First-principles data

Compound, Space group, Case, Method, Remark, Result
low-density amorphous InGaZnO₄ (5.53 g/cm³), -, "In atom (neighbours O at 2.06, 2.08, 2.17 and 2.25 Å; H at 1.88 Å; nearest metal In at 3.09 Å; 1.88 Å from the defect) at an O vacancy holding one H (charge +1; as H on metal; the missing O was bonded to 2 In and 1 Ga; nearest metals In at 2.0 Å, In at 2.2 Å, Ga at 2.9 Å, Ga at 3.1 Å and Zn at 3.2 Å)", HSE06 ΔSCF on r²SCAN geometries, "not checked against measurements; a learned potential made the glass; without the cell's charged background, about 0.2 eV higher per unit of positive charge", core-level In 3d binding-energy shift (relative to its element's mean in the defect-free film) 0.16 eV
InSb (indium(III) antimonide), "F4̄3m, #216", "shear displacement of 1/2[11̄0] across the (111) slip plane, shuffle-set slip, in-plane biaxial strain of +2% (positive = tensile)", PBEsol on r²SCAN geometries, not checked against measurements, unstable stacking fault energy (also relaxed sideways) 582 mJ/m²
gaseous GaMe2(CF3), -, name: dimethyl(trifluoromethyl)gallium, binary-encounter-Bethe (BEB) theory on Hartree-Fock orbitals with an ωB97M-V threshold, not checked against measurements, peak total electron-impact ionization cross section 12.5 Å²; electron energy at the peak of the ionization cross section 94 eV
H out-diffusion at the stepped Mo(321) surface, -, "H coverage 10.8 atoms/nm² (6 per cell), most weakly bound atom moving from its most stable subsurface site (depth ≤ 2.15 Å) to its most stable surface site, the rest staying adsorbed", r²SCAN+rVV10 on rescaled rev-vdW-DF2 geometries, not checked against measurements; a lower route may have been missed, overall barrier (without zero-point energy) 0.26 eV
shorted capacitor of polar (Pca21) Hf0.5Zr0.5O2 (001) on Ti-ended TiN(111) and under W(110), -, "8 cation planes thick, ordered alloy, rock-salt TiN and bcc W strained to fit the film, abrupt single-domain model, polarization counted from cubic fluorite, polarized toward the top interface, at the interface that the polarization points away from", r²SCAN+rVV10, not checked against measurements, areal density of contacts from the film's O to the electrode's Ti 22.7 per nm²; shortest length of contacts from the film's O to the electrode's Ti 2.07 Å; mean length of contacts from the film's O to the electrode's Ti 2.15 Å; areal density of contacts from the film's Zr to the electrode's Ti 12.6 per nm²; shortest length of contacts from the film's Zr to the electrode's Ti 2.94 Å; mean length of contacts from the film's Zr to the electrode's Ti 3.44 Å
"slab model of the antipolar orthorhombic Pbca ZrO₂ (100) surface (free-standing, 6 cation layers)", -, "hkl for a 10.1 × 5.3 × 5.1 Å cell, ε_biax = -3%, bare", HSE06 on r²SCAN+rVV10 geometries, not checked against measurements; the k-mesh can miss a band edge, ionisation energy (mean of both faces) 8.41 eV; electron affinity (mean of both faces) 3.35 eV; computed band gap (counting any surface states) 5.05 eV
amorphous SiO2 with 4.1 OH per nm², -, "reaction O-H* + Mo(cht)(CO)3 → O-Mo(CO)3(cht·H)* (Mo(cht)(CO)3 = tricarbonyl(cycloheptatriene)molybdenum) at a full inhibitor layer of trimethoxy(propyl)silane (bound by Si(nPr)(OMe)3 + H* → SiC5H13O2* + CH4O; 2.8 per nm²), less one molecule per cell,, 1.45 nm² cell", ωB97M-V//r²SCAN+rVV10, not checked against measurements; one patch of a glass that a learned potential made; the slab has a lower form, reaction energy (from the separated reactants to the adsorbed products) -0.66 eV
Ru(0001) (clean surface), -, "bis(2,4-dimethylpentadienyl)ruthenium adsorbed on a full inhibitor layer of acetic acid (bound by AcOH → C2H3O2* + ½ H2; 7.6 per nm²), 1.57 nm² surface unit cell", r²SCAN+rVV10, -, shortest distance from the molecule's H to an inhibitor's H 2.27 Å; height of the precursor's Ru above the undisturbed layer's top heavy atom 4.6 Å; net Bader charge of the adsorbed molecule 0.01 e
V_O in a-In-Ga-Zn-O (In:Ga:Zn = 2:3:1), -, "174-atom supercell, sample 8", HSE06 hybrid DFT, a learned potential made the glass; not checked against measurements; corrected for the glass's own relaxation, long-range migration barrier from the deepest site (charge +2) 1.13 eV
oxygen vacancy with 2 incorporated hydrogen atoms near the interface of amorphous Al₂O₃ on amorphous InGaZnO₄, -, at a depth of 5.1 Å in amorphous Al₂O₃ from interface 1, HSE06 hybrid DFT, one site in one model; a nearby site is lower; a lower state of another sort isn't counted; a lower structure may be missing; not checked against measurements, binding energy (positive if bound) relative to 2 separate atoms of interstitial H 5.2 Å into the amorphous Al2O3 (Fermi level at the CBM of amorphous InGaZnO4) 0.49 eV
"Al(CH₃CH(CH₂)CH₃)2(N,N'-dimethylacetamidinate) adsorbed on RhAl(110) with mixed Al–Rh termination", -, "Me-amd: N,N'-dimethylacetamidinate", rev-vdW-DF2, -, longest C-C bond length within the adsorbate 1.54 Å; C-H bond length within the adsorbate 1.15 Å; Al-N bond length within the adsorbate 2.11 Å; longest C-N bond length within the adsorbate 1.48 Å
"initially bare AlN(10-10), after replacing 3.2 N per nm² by 3 Cl each", -, 0.93 nm² cell, RPBE//r²SCAN+rVV10, -, shift of the vacuum level from the unmodified surface (against the potential deep in the slab) 1.79 eV
monoclinic hafnium dioxide, "P2₁/c, #14", "interstitial Ti atom (Tiᵢ), lowest-energy structure taken separately for each charge", HSE06 hybrid DFT, not checked against measurements, transition level above valence band (+4/+3) 2.20 eV; pressure coefficient of the transition level's height above the valence band (+4/+3) -28 meV/GPa; pressure coefficient of the transition level's depth below the conduction band (+4/+3) 28 meV/GPa
MoF₂(ads) on β-Mo₂N(001) (Mo/N-term.), -, -, rev-vdW-DF2, -, shortest bond from adsorbate Mo to surface Mo 2.30 Å; shortest bond from adsorbate F to surface Mo 2.15 Å; Mo-F bond length within the adsorbate 2.02 Å
polar dissociation of an isolated CF₃CO molecule by electron impact to isomerized CF₃C⁺ and O⁻, -, parent molecule: trifluoroacetyl radical, CCSD(T)//ωB97X-D3(BJ), not checked against measurements, thermochemical threshold energy at 0 K 15.11 eV
W(110) (clean surface), -, "reaction [C6H5N]H* + Ta(NtBu)(NMe2)3 → [C6H5N]Ta(NtBu)(NMe2)2* + HNMe2 (Ta(NtBu)(NMe2)3 = (tert-butylimido)tris(dimethylamido)tantalum) at a full inhibitor layer of aniline (bound by aniline → C6H6N* + ½ H2; 2.0 per nm²), 1.48 nm² surface unit cell", r²SCAN+rVV10, -, Bader charge of the reacting H atom at the transition state 0.46 e; Bader charge of the reacting Ta atom at the transition state 2.54 e
a 4-layer stack of MoSe2 in AbA BcB CbC BcB stacking, -, "sites lettered from the bottom, anions in capitals", optB86b-vdW, not checked against measurements, mean electrostatic potential at layer 2's atoms minus layer 1's (from the bottom) -41.5 mV; mean electrostatic potential at layer 3's atoms minus layer 2's (from the bottom) -1.7 mV; mean electrostatic potential at layer 4's atoms minus layer 3's (from the bottom) -8.9 mV
isolated neutral Mg–Se diatomic system, -, "lowest state found, E(AB) − E(A) − E(B)", scalar-relativistic CCSD(T), not checked against measurements, interaction energy (1.8 Å apart) 0.738 eV; interaction energy (2 Å apart) -1.160 eV; interaction energy (2.2 Å apart) -1.726 eV
polycrystalline CsCl-type NiAl line with an insulating liner 1 nm thick, -, "trench twice as deep as wide, 295 K, diffuse walls, no grain boundaries", LAK + a Boltzmann-Landauer line model, not checked against measurements; some of the line model's inputs missed their lab checks, resistance per length (12 nm wide trench) 520 Ω/μm
cubic boron arsenide, -, "Be substituting for B (Be_B), defects of charge -1 at 1 × 10²⁰ cm⁻³, no scattering by free electrons or holes", PBEsol (partly with r²SCAN force constants) + T-matrix and Boltzmann transport, the same calculation in r2SCAN missed its lab check on dopants that give free carriers, mean phonon-defect scattering rate (1.5 THz) 0.072 ns⁻¹; mean phonon-defect scattering rate (2 THz) 0.24 ns⁻¹; mean phonon-defect scattering rate (3 THz) 1.7 ns⁻¹; mean phonon-defect scattering rate (4 THz) 16 ns⁻¹; mean phonon-defect scattering rate (6 THz) 25 ns⁻¹; mean phonon-defect scattering rate (8 THz) 23 ns⁻¹
gas-phase dissociation Ga(C5Me5)Me2⁻ (rearranged) → Ga(C5Me5)Me⁻ (rearranged) + CH3, -, -, ωB97M-V//ωB97X-D3(BJ), not checked against measurements, dissociation energy at 0 K 1.61 eV
amorphous oxide with a metal composition of In:Ga:Zn = 1:4:1, -, "O atom (bonded to 1 In and 2 Ga; to 1 In and 3 Ga without the defect; 3.30 Å from the defect) at interstitial H (charge +1; as a hydroxyl; nearest metals Ga at 2.5 Å, Ga at 2.5 Å, Ga at 2.7 Å, Ga at 2.7 Å and Ga at 2.8 Å)", r2SCAN meta-GGA, such values missed their lab check; a learned potential made the glass, quadrupole coupling C_Q of ¹⁷O 3.72 MHz; field-gradient asymmetry η 0.70
clean InP(001) with the (2×4) mixed-dimer reconstruction, -, "reaction Ga(C2H5)3(g) → Ga(C2H5)2* + C2H5* (dissociative adsorption; Ga(C2H5)2 goes to the P atom and C2H5 to the In atom) at the two atoms of one dimer (bare In and bare P), surface cell area 2.77 nm²", r²SCAN+rVV10, -, Ga-P distance at the transition state (a bond that the reaction forms) 2.43 Å; C-In distance at the transition state (a bond that the reaction forms) 2.48 Å; Ga-C distance at the transition state (a bond that the reaction breaks) 2.29 Å; lower bound on the transition state's imaginary frequency 480 cm-1
2H-tungsten disulphide, "P6₃/mmc, #194", "H-H pair (Hᵢ–Hᵢ), 2H polytype, at the measured lattice, charge 0, C2h symmetry, local vibrational mode: the 2nd highest of 5, mainly a rattling of the whole H2 molecule", RPBE, -, harmonic wavenumber 718 cm-1